vdW-DF predicts that a neutral V_{N} center (next to 4 Ga) in rhombohedral Ga4AlN2As3 in No. 160 (30-atom cell, from the pure elements) (remark: doubtful: it includes the strain energy of another functional's geometry) has a formation energy of 0.73 eV.